Simulation summary

PBEsol predicts that cubic TiN [Fm3̄m] (relaxed [111] tensile loading at a fixed hydrostatic pressure of 4 GPa, with the pressurized crystal as the stress and strain reference) (remark: past the first instability in r2SCAN) has a true tensile stress (at 47.5% tensile strain) of 111.1 GPa. r²SCAN+rVV10 predicts that Hf₀.₅Zr₀.₅O₂:Ti (37.5 cat%) in the monoclinic P21/c phase (unstressed, disorder represented by a single Ti₁₂Hf₁₀Zr₁₀O₆₄ quasirandom cell) (remark: not checked against measurements) has a mean optical permittivity of 5.43. ωB97M-V/SMD//B3LYP-D4 predicts that the second transition state in the aqueous oxidation of the Ge-Si bond of GeH2(OH)-SiH3 (a cluster model of SiGe) by H2O2 (3 further explicit waters, etchant at 1 mol/L, multistep oxidation; at this point: Ge-O forms, Ge-Si breaks, O-O breaks and 2 H transfers) has a Ge-Si Wiberg bond order (bond to the leaving group) of 0.43, an intrinsic atomic orbital charge on the central Ge of 0.39 e, an intrinsic atomic orbital charge on the leaving Si of 0.83 e and a Ge-O Wiberg bond order (forming bond) of 0.15. ωB97M-V//ωB97X-D3(BJ) predicts that the gas-phase dissociative electron attachment e⁻ + Ru(allyl)I(CO) → Ru(allyl)(CO) + I⁻ (remark: not checked against measurements) has a thermochemical threshold energy at 0 K of -0.22 eV. DD-RSH-CAM predicts that phosphorus at an interstitial site in trigonal Te [P3₁21] (remark: a lower state may be missing; a further charge may be stable; this method missed its lab check) has a highest stable charge of 1 e and a lowest stable charge of -1 e. HSE06 on r²SCAN geometries gives an O atom (neighbours In at 2.09 Å (which has 5 O), In at 2.18 Å (5 O), In at 2.27 Å (5 O), In at 2.41 Å (5 O); 2.61 Å from the defect) at an O vacancy (charge 0; the missing O was bonded to 2 In and 1 Ga; nearest metals In at 1.6 Å, In at 1.8 Å, Ga at 2.8 Å, In at 3.2 Å and In at 3.9 Å) in a-InGaZnO (In:Ga:Zn = 4:1:1) (remark: such values missed their lab check; a learned potential made the glass; includes a lasting rearrangement of the glass) a quadrupole coupling C_Q of ¹⁷O of 2.70 MHz and a field-gradient asymmetry η of 0.85. ωB97M-V//ωB97X-D3(BJ) predicts that the gas-phase dissociation Ru(allyl)(CO)3⁻ → Ru(CO)3 + allyl⁻ (remark: not checked against measurements) has a dissociation energy at 0 K of 4.11 eV. r²SCAN+rVV10 predicts that the reaction CH3* + H* → CH4(g) (recombinative desorption) at two top atoms that surface each other across a trough (Ga-CH3 and N-H) on otherwise clean GaN(10-10) (1.32 nm² cell) has a Bader charge of the reacting Ga atom at the transition state of 1.63 e, a Bader charge of the reacting N atom at the transition state of -1.57 e, a Bader charge of the reacting H atom at the transition state of 0.38 e and a Bader charge of the reacting C atom at the transition state of -0.48 e. LAK ΔSCF on r²SCAN geometries predicts that a Zn atom (with a share of the trapped electrons; neighbours O at 1.93, 2.02 and 2.24 Å; nearest metal Zn at 2.42 Å; 3.48 Å from the defect) at interstitial H (charge -1; as a hydroxyl; nearest metals In at 2.7 Å, In at 2.8 Å, Ga at 3.2 Å, In at 3.5 Å and Zn at 3.5 Å) in melt-quenched amorphous InGaZnO₄ (quench rate 270 K/ps) (remark: not checked against measurements; a learned potential made the glass; it may ionize in a larger cell; metals trap two of the electrons, and in HSE06 such forms are almost never as stable as charge +1; without the cell's charged background, about 0.2 eV higher per unit of positive charge) has a core-level Zn 2p binding-energy shift (relative to its element's mean in the defect-free film) of -0.28 eV. LDA gives t-Hf₀.₅Zr₀.₅O₂ (P42/nmc) (in-plane lattice fixed to the polar phase's (111) plane at -3% biaxial strain, most stable orientation of this phase, one Hf₁₆Zr₁₆O₆₄ special quasirandom structure) (remark: not checked against measurements; the tetragonal cell is distorted, and is tetragonal only on average) a shortest edge of the pseudocubic cell of 5.066 Å, a middle edge of the pseudocubic cell of 5.089 Å and a longest edge of the pseudocubic cell of 5.262 Å. rev-vdW-DF2 gives W substituting for one Al atom in the top layer of Al/Ru-terminated RuAl(110) (remark: this method missed its lab check on pure metals) a substitution energy (W taken from solid W, Al returned to solid Al) of 1.00 eV and a segregation energy (from the like site 4.2 Å deep, negative if this site is favored) of 0.69 eV. r²SCAN predicts that Cl_O in a-Ga₂O₃ (site: O, original bonds: O–Ga 1.79 Å, O–Ga 1.86 Å, O–Ga 1.98 Å) (remark: a learned potential made the glass; not checked against measurements; one site in one model; the ion has left its site, so it's more like an interstitial near a neutral vacancy; includes a lasting rearrangement of the glass) has a transition level below conduction band (+1/-1) of 0.11 eV. HSE06 predicts that Cu on Ti's site in rutile TiO2 [P42/mnm] (charge -1, spin 1, about D2h symmetry, nucleus: Ti with 6 O at 1.90 to 1.99 Å, 2.92 Å from the atom with the most spin, mean of 2 alike) (remark: hardly checked against measurements for such a metal) has an isotropic ⁴⁷Ti hyperfine coupling a of 0.89 MHz and an axial ⁴⁷Ti hyperfine coupling b (A∥ = a + 2b) of 0.17 MHz. r²SCAN ΔSCF on r²SCAN+rVV10 geometries predicts that a surface Al atom (bonded to 3 O, and to O of the adsorbate; 0.3 Å above the adsorbate-free surface's top heavy atom) beside intact adsorbed EtOH on clean α-Al₂O₃(0001) slab (at a coverage of 0.73/nm²) (remark: its calibration, in a metal, may not carry over) has a core-level Al 2p3/2 binding energy (from the vacuum level of the adsorbate-free surface, calibrated to one measured line) of 78.60 eV. rev-vdW-DF2 with spin-orbit coupling predicts that an antiparallel WSe₂/MoSe₂ van der Waals bilayer with stacking sequence AbA/BaB (bottom layer first) (sites lettered from the bottom, anions in capitals, strained to a common lattice, doped by two symmetric gates, carriers at 300 K, atoms held fixed, steps are vacuum above minus below, each extrapolated to the plane midway between the outermost atoms) (remark: the same calculation in r2SCAN+rVV10 missed its lab check) has an electrostatic potential step with 3×10¹³ electrons per cm² of -90.6 mV. transition-state theory with Eckart tunneling on r²SCAN-D4//ωB97X-D3(BJ) predicts that the gas-phase protolysis Ru(CH3)Cp(CO)2 + HI → RuCpI(CO)2 + CH4 (remark: the same calculation in ωB97M-V missed its lab check on rates) has a log10 of the rate constant in cm³ molecule⁻¹ s⁻¹ (100 °C, high-pressure limit) of -21.7, a log10 of the rate constant in cm³ molecule⁻¹ s⁻¹ (200 °C, high-pressure limit) of -20.0, a log10 of the rate constant in cm³ molecule⁻¹ s⁻¹ (300 °C, high-pressure limit) of -18.8 and a log10 of the rate constant in cm³ molecule⁻¹ s⁻¹ (400 °C, high-pressure limit) of -18.0. ωB97X-D3(BJ) gives the vapor-phase ligand metathesis of ReF₆ with Al(CH₃)₃ giving Re(CH₃)F₅ and Al(CH₃)₂F an activation entropy at 298 K and 1 bar (from separated reactants, doublet path) of -176.3 J/(mol K) and a zero-point contribution to the activation enthalpy (from separated reactants, doublet path) of 9.8 kJ/mol. ωB97M-V//ωB97X-D3(BJ) predicts that CF₂Cl⁻(g) → CF₂⁻(g) + Cl(g) (remark: not checked against measurements) has a dissociation energy at 0 K of 3.94 eV. rev-vdW-DF2 predicts that Ti-doped 2H-MoS₂ monolayer (free-standing) with Ti replacing Mo and a neighbouring adsorbed H atom (remark: the same atoms are lower as another defect; not checked against measurements) has a binding energy (positive if they attract) (between neutral defects) of 1.48 eV. r²SCAN gives a Zn atom (bonded to 4 O; 2.96 Å from the defect) at an O vacancy holding two H (charge +2; as one H on metal and a hydroxyl; the missing O was bonded to 2 In and 2 Zn; nearest metals Zn at 1.9 Å, In at 2.0 Å, In at 2.3 Å, Zn at 3.0 Å and Zn at 3.5 Å) in amorphous In-Zn oxide (In:Zn = 1:2) (remark: such values missed their lab check; a learned potential made the glass; the sign means little, as η is near 1) a quadrupole coupling C_Q of ⁶⁷Zn of -26.3 MHz and a field-gradient asymmetry η of 0.92. HSE06 on r²SCAN geometries gives a Ga atom (neighbours O at 1.84, 1.85, 1.87 and 1.89 Å; nearest metal Ga at 3.02 Å; 4.6 Å from the defect) at an O vacancy (charge +1; the missing O was bonded to 1 Ga and 2 Zn; nearest metals Ga at 1.6 Å, Zn at 1.9 Å, Zn at 1.9 Å, Zn at 3.4 Å and Zn at 3.5 Å) in a-GaZnO (Ga:Zn = 1:1) (remark: a learned potential made the glass; this form is never the stable one in HSE06) a net s spin on the atom (in its PAW sphere) of 0.004 electrons, a net p spin on the atom (in its PAW sphere) of 0.003 electrons and a net d spin on the atom (in its PAW sphere) of 0.001 electrons. r²SCAN gives an In atom (bonded to 5 O; 3.70 Å from the defect) at an O vacancy holding one H (charge +1; as H on metal; the missing O was bonded to 1 In, 1 Ga and 2 Zn; nearest metals Zn at 2.0 Å, Zn at 2.0 Å, In at 2.5 Å, Ga at 2.9 Å and Ga at 3.2 Å) in a-InGaZnO (In:Ga:Zn = 3:1:2) (remark: not checked against measurements; a learned potential made the glass; without the cell's charged background, about 0.2 eV higher per unit of positive charge; with the core hole its sign may differ) an initial-state In 1s binding-energy shift (relative to its element's mean in the defect-free film) of 0.09 eV and an initial-state In 1s binding-energy shift (relative to the same atom without the defect) of -0.20 eV. B2GP-PLYP-D3(BJ)//ωB97X-D3(BJ) gives the gas-phase dissociative ionization e⁻ + Fe(iPr-amd) → Fe⁺ + iPr-amd + 2 e⁻ (iPr-amd: N,N'-diisopropylacetamidinato) (remark: not checked against measurements; a ground state's spin is unsure) a thermochemical threshold energy at 0 K of 10.70 eV. ωB97M-V//ωB97X-D3(BJ) gives the gas-phase dissociation BiPh2 → BiPh + Ph (remark: not checked against measurements) a bond dissociation energy at 0 K of 2.27 eV.